Simulation summary

[HSE06+SOC] cubic PtIn₆Ge₂O₉ (Fm-3m, cubic), electrons: S (300 K, doping 1e+18 cm⁻³) = -463 μV K⁻¹, S (300 K, doping 1e+19 cm⁻³) = -268 μV K⁻¹, S (300 K, doping 1e+20 cm⁻³) = -102 μV K⁻¹, S (300 K, doping 1e+21 cm⁻³) = -26 μV K⁻¹
[r²SCAN+SOC] alpha-CuAlCl₄, electrons: S (300 K, doping 1e+18 cm⁻³) = -381 μV K⁻¹, S (300 K, doping 1e+19 cm⁻³) = -193 μV K⁻¹, S (300 K, doping 1e+20 cm⁻³) = -58 μV K⁻¹
[HSE06+SOC] orthorhombic La₃TaO₇ (Cmmm, orthorhombic), holes: S (300 K, doping 1e+18 cm⁻³) = 692 μV K⁻¹, S (300 K, doping 1e+19 cm⁻³) = 494 μV K⁻¹, S (300 K, doping 1e+20 cm⁻³) = 301 μV K⁻¹, S (300 K, doping 1e+21 cm⁻³) = 133 μV K⁻¹
[r²SCAN+SOC] monoclinic CsAg₃Se₂ (C2/m, monoclinic), holes (remark: The undoped crystal's own electrons and holes change the coefficient by 10 μV/K or more up to 10¹⁸ per cm³ at 600 K and up to 10¹⁹ at 900 K, and the second set's often at heavier doping and lower temperature too. Those values, of which some even have their sign reversed, hang on the gap, and on giving electrons and holes the same relaxation time. r2SCAN usually makes a gap too narrow. HSE06 gives these bands a gap of 0.94 eV): S (300 K, doping 1e+18 cm⁻³) = 549 μV K⁻¹, S (300 K, doping 1e+19 cm⁻³) = 352 μV K⁻¹, S (300 K, doping 1e+20 cm⁻³) = 164 μV K⁻¹, S (300 K, doping 1e+21 cm⁻³) = 47 μV K⁻¹